{"compound": "SnNbS3", "space_group": "P-1", "method": "r2SCAN+rVV10", "bulk elastic modulus [GPa]": 36}
{"compound": "(VO)2(SeO3)3", "space_group": "P21/c", "method": "DFT (r2SCAN)", "bulk elastic modulus [GPa]": 38}